Ge₃Sn₃S₂Se₄ (space group P3̄m1) by r²SCAN+rVV10 → computed band gap 0.00 eV
Sn3S2Se4 (space group Cm), +0.5% biaxial strain in the (001) plane by HSE06+D3(BJ) → computed band gap 1.47 eV
cubic perovskite BaMoO₃ (space group Pm3̄m), -0.5% uniaxial deformation along [001] by HSE12s → computed band gap 0.00 eV
CrIr3 (space group Pm-3m), -1.5% biaxial strain in the (110) plane by r²SCAN → computed band gap 0.00 eV
ordered ZnGe₀.₅Si₀.₅Sb₀.₅As₁.₅ (space group P1) by HSE06 → computed band gap 1.03 eV
TaO (space group P4/nmm), -1.2% uniaxial deformation along [001] by HSE06 → computed band gap 0.00 eV
RbPbSbBr2Cl4 (space group C2) by PBEsol → computed band gap 2.84 eV
Ti₃SnC (space group Pm3̄m) by LAK → computed band gap 0.00 eV